DFT results

At the r²SCAN level, MoNa₂O₆Tc (space group #2) shows a ΔE_f of -2.02 eV per atom.
According to r²SCAN, CaIrO₄ (space group #43) has a ΔE_f of -1.52 eV per atom.
According to r²SCAN+rVV10, Al₃O₆Rh (space group #2) (no spin) has a ΔE_f of -2.71 eV per atom.
According to r²SCAN, Al₂Mg₁₅Sr₂ (space group #166) has a ΔE_f of -0.04 eV per atom.